Simulation summary

DFT-PBEsol gives a 2D slab of Bi$_{5}$P an average distance from each atom to its closest neighbor of 2.826 Å, a distance between the outermost atomic planes of 3.447 Å, a lattice parameter along the a axis of 4.343 Å, a b lattice parameter of 14.32 Å and an average Bi-site bond length (3 nearest neighbors) of 2.962 Å.
DFT-PBEsol predicts that Ca7Bi3O2 (I4/mmm) (on the lattice of Sr7Bi3O2) has an average distance from each atom to its closest neighbor of 2.854 Å and an average distance from the Ca site to its first coordination shell of 3.309 Å.
r²SCAN+rVV10 predicts that rhombohedral Pd$_{2}$Se$_{3}$ (#166) (on the lattice of Pd2Te3) has an average distance from each atom to its closest neighbor of 2.590 Å and an average distance from the Se site to its first coordination shell of 2.653 Å.
DFT-PBEsol gives tetragonal CoFe$_{3}$Ni$_{4}$ (#123) (+1.5% shear strain between [100] and [001]) an average distance from each atom to its closest neighbor of 2.449 Å, a shortest bond length from Fe to its first coordination sphere of 2.452 Å and a d$_{max}$ from Fe to its first coordination shell of 2.513 Å.
r²SCAN+rVV10 gives MoSnSSe3 (Cm) (on the lattice of HfSnSSe3) an average distance from each atom to its closest neighbor of 2.499 Å and an average Mo-site bond length (6 nearest neighbors) of 2.562 Å.
DFT-r2SCAN predicts that TiP-type HfAs (P63/mmc) (+3% biaxial strain in the (0001) plane, other dimensions held) has an average distance from each atom to its closest neighbor of 2.725 Å, a shortest bond length from As to its first coordination sphere of 2.694 Å and a d$_{max}$ from As to its first coordination shell of 2.815 Å.
DFT-HSE06 predicts that tetragonal SrInAlS$_{4}$ (#125) (on the lattice of SrGaAlS4) has an average distance from each atom to its closest neighbor of 2.399 Å and an average In-site bond length (4 nearest neighbors) of 2.431 Å.
DFT-r2SCAN predicts that W10O29 (P2/m) (+3.6% shear strain between [001] and [010]) (remark: doubtful: the cells may differ in a second way, such as a distortion that only some of them made, so their differences needn't come from the stated change) has an average distance from each atom to its closest neighbor of 1.815 Å.
DFT-r2SCAN gives TiPdSi2 (P4/mmm) (+2% biaxial strain in the (001) plane, other dimensions held) an average distance from each atom to its closest neighbor of 2.695 Å, a shortest bond length from Ti to its first coordination sphere of 2.695 Å and a d$_{max}$ from Ti to its first coordination shell of 2.871 Å.
DFT-r2SCAN gives rhombohedral MgSc$_{2}$GeO$_{6}$ (#146) (on the lattice of MgSc2HfO6) an average distance from each atom to its closest neighbor of 2.001 Å and an average Ge-site bond length (6 nearest neighbors) of 1.962 Å.
DFT-r2SCAN gives rhombohedral Ga$_{5}$Al$_{2}$As$_{4}$Bi$_{3}$ (#160) (on the lattice of Ga5Al2As4Sb3) an average distance from each atom to its closest neighbor of 2.497 Å and an average Bi-site bond length (4 nearest neighbors) of 2.639 Å.
DFT-PBEsol gives D019 Fe3Ge (P63/mmc) (spins up-up-down-down) an average distance from each atom to its closest neighbor of 2.481 Å.